Calculated properties

| compound | space group | functional | net magnetic moment μ [Bohr magnetons per atom] |
|---|---|---|---|
| CsVIO6 | P312 | DFT-r2SCAN | 0.0 |